First-principles data

| formula | method | remark | reaction enthalpy change, ΔH_rxn (298 K) [kJ/mol] |
|---|---|---|---|
| gas-phase reaction ZrBr4 + H2O → ZrBr3(OH) + HBr | CCSD(T)//PBE0-D3(BJ) | not checked against measurements | 15.9 |